[PET-OMat-S+D3(BJ) (machine-learned potential)] LuSb2O4Cl (P4/mmm): volume = 15.0 Å³ per atom